First-principles data

Calculations on the reaction MoCl5 → MoCl4* + Cl* at a full inhibitor layer of C6H6 (bound by C6H6 → C6H5* + ½ H2; 2.7 per nm²) on clean W(110) surface (lateral cell area 1.48 nm², under 10 Pa of gas) with transition-state theory on optB88-vdW//r2SCAN+rVV10 (remark: not checked against measurements; each molecule is taken to wait as the bound ion; from a constrained structure, not a true saddle; the adsorbed precursor is ionized, so this holds only at about one per cell; the inhibitors move aside, over an unknown barrier; the product can fall back, so it assumes a further step that takes 1 s; the rate leaves out the wait in a deeper state, so may be far too fast; the top may be a constrained point on the way into the layer; the top may be too high; with estimated vibrations) yield a log10 of the net turnover frequency in s⁻¹ at 250 °C, neglecting competing reactions of -4.9 and a log10 of the net turnover frequency in s⁻¹ at 400 °C, neglecting competing reactions of -2.4.

With transition-state theory on HSE06-D3(BJ)//r2SCAN+rVV10, we obtain for the reaction Si-H* + Ru(PhEt)(Et-chd) → Si-Ru(Et-chd)(PhEt·H)* (Ru(PhEt)(Et-chd) = (1-ethyl-1,4-cyclohexadiene)(ethylbenzene)ruthenium) on (101)-oriented α-cristobalite SiO2 with surface Si–H species at an areal density of 4.9 nm⁻² (lateral cell area 1.63 nm², under 10 Pa of gas) (remark: r2SCAN+rVV10 missed its lab check on sticking probabilities; a lower path may exist; the path runs on past a lower product; the product can fall back, so it assumes a further step that takes 1 s; with estimated vibrations) a log10 of the net turnover frequency in s⁻¹ at 150 °C, neglecting competing reactions of -17.9, a log10 of the net turnover frequency in s⁻¹ at 250 °C, neglecting competing reactions of -17.1, a log10 of the net turnover frequency in s⁻¹ at 350 °C, neglecting competing reactions of -16.5 and a log10 of the net turnover frequency in s⁻¹ at 450 °C, neglecting competing reactions of -16.1.

Calculations on the reaction Hf(NMe2)4 → C8H23HfN4* + H* (by C-H scission; Hf(NMe2)4 = tetrakis(dimethylamido)hafnium) at a full inhibitor layer of butylsilane (bound by SiH3(nBu) → SiC4H10* + H2; 6.3 per nm²), less one molecule per cell, on clean Ru(0001) surface (lateral cell area 1.57 nm², under 10 Pa of gas) with transition-state theory on rev-vdW-DF2//r2SCAN+rVV10 (remark: not checked against measurements; a surface atom is drawn up, over an unknown barrier; from a constrained structure, not a true saddle; the final products' energy is unknown; the reference layer relaxed to a lower form; with estimated vibrations) yield a log10 of the net turnover frequency in s⁻¹ at 150 °C, neglecting competing reactions of -69.7, a log10 of the net turnover frequency in s⁻¹ at 250 °C, neglecting competing reactions of -57.7 and a log10 of the net turnover frequency in s⁻¹ at 350 °C, neglecting competing reactions of -49.5.

With transition-state theory on r2SCAN+rVV10, we obtain for the reaction O-H* + Hf(NMe2)4 → O-Hf(NMe2)3* + HNMe2 (Hf(NMe2)4 = tetrakis(dimethylamido)hafnium) at a full inhibitor layer of isopropanol (bound by iPrOH + OH* → C3H7O* + H2O; 5.0 per nm²), less one molecule per cell, on non-crystalline HfO2 with 6.7 surface OH groups per square nanometer (lateral cell area 1.19 nm², under 10 Pa of gas) (remark: not checked against measurements; one patch of a glass that a learned potential made; with estimated vibrations) a log10 of the net turnover frequency in s⁻¹ at 150 °C, neglecting competing reactions of -26.3, a log10 of the net turnover frequency in s⁻¹ at 250 °C, neglecting competing reactions of -22.3 and a log10 of the net turnover frequency in s⁻¹ at 350 °C, neglecting competing reactions of -19.6.

With transition-state theory on rev-vdW-DF2//r2SCAN+rVV10, we obtain for the reaction C2H5S* → C2H4 + SH* at a full inhibitor layer of diethyl disulfide (bound by Et2S2 → 2 C2H5S*; 2.8 per nm²) on clean (100) surface of TiN (simulation cell cross-section 1.78 nm²) (remark: r2SCAN+rVV10 missed its lab check on layers' densities and losses; a lower path may exist; the loss may only thin the layer; with estimated vibrations) a log10 of the net turnover frequency in s⁻¹ at 150 °C, neglecting competing reactions of -8.0, a log10 of the net turnover frequency in s⁻¹ at 250 °C, neglecting competing reactions of -3.7, a log10 of the net turnover frequency in s⁻¹ at 350 °C, neglecting competing reactions of -0.8 and a log10 of the net turnover frequency in s⁻¹ at 450 °C, neglecting competing reactions of 1.3.

With transition-state theory on r2SCAN+rVV10, we obtain for the reaction Ru(tmm)(CO)3 → Ru(tmm)(CO)2* + CO* (Ru(tmm)(CO)3 = tricarbonyl(trimethylenemethane)ruthenium) at a full inhibitor layer of aniline (bound by aniline → C6H6N* + ½ H2; 3.7 per nm²) on clean Cu(110) surface (lateral cell area 1.08 nm², under 10 Pa of gas) (remark: not checked against measurements; from a constrained structure, not a true saddle; the product can fall back, so it assumes a further step that takes 1 s; with estimated vibrations) a log10 of the net turnover frequency in s⁻¹ at 150 °C, neglecting competing reactions of -13.1, a log10 of the net turnover frequency in s⁻¹ at 250 °C, neglecting competing reactions of -13.2 and a log10 of the net turnover frequency in s⁻¹ at 350 °C, neglecting competing reactions of -13.3.

Calculations on the reaction Hf(NMe2)4 → Hf(NMe2)3* + NMe2* (Hf(NMe2)4 = tetrakis(dimethylamido)hafnium) at a full inhibitor layer of (dimethylamino)trimethylsilane (bound by SiMe3(NMe2) → SiC5H14N* + H*; 2.7 per nm²) on bare Si-Co-Si-terminated CoSi2(111) surface (lateral cell area 1.10 nm², under 10 Pa of gas) with transition-state theory on optB88-vdW//r2SCAN+rVV10 (remark: not checked against measurements; a surface atom is drawn up, over an unknown barrier; from a constrained structure, not a true saddle; the final products' energy is unknown; with estimated vibrations) yield a log10 of the net turnover frequency in s⁻¹ at 150 °C, neglecting competing reactions of -48.7, a log10 of the net turnover frequency in s⁻¹ at 250 °C, neglecting competing reactions of -40.9 and a log10 of the net turnover frequency in s⁻¹ at 350 °C, neglecting competing reactions of -35.5.

Calculations on the reaction Ru(C6H6)(chd·H)* + H2 → Ru(chd·H)(H2)* + C6H6 (with the co-reactant's H-H bond parted) on amorphous Al2O3 with 7.2 OH per nm², carrying the product of O-H* + Ru(C6H6)(chd) → O-Ru(C6H6)(chd·H)* (1.11 nm² cell, gas at 10 Pa) with transition-state theory on rev-vdW-DF2//r2SCAN+rVV10 (remark: not checked against measurements; a higher saddle may lie on the way; a lower path may exist; one patch of a glass that a learned potential made; the slab has a lower form; with estimated vibrations) yield a log10 of the net turnover frequency in s⁻¹ at 150 °C, neglecting competing reactions of -7.5, a log10 of the net turnover frequency in s⁻¹ at 250 °C, neglecting competing reactions of -5.4, a log10 of the net turnover frequency in s⁻¹ at 350 °C, neglecting competing reactions of -3.9 and a log10 of the net turnover frequency in s⁻¹ at 450 °C, neglecting competing reactions of -2.8.

With transition-state theory on optB88-vdW//r2SCAN+rVV10, we obtain for the reaction Mo(CO)6 → Mo(CO)5* + CO on H-terminated Si(110) (one H per top-layer Si atom) (lateral cell area 1.25 nm², under 10 Pa of gas) (remark: r2SCAN+rVV10 missed its lab check on sticking probabilities) a log10 of the net turnover frequency in s⁻¹ at 150 °C, neglecting competing reactions of -12.0, a log10 of the net turnover frequency in s⁻¹ at 250 °C, neglecting competing reactions of -9.6, a log10 of the net turnover frequency in s⁻¹ at 350 °C, neglecting competing reactions of -7.9 and a log10 of the net turnover frequency in s⁻¹ at 450 °C, neglecting competing reactions of -6.7.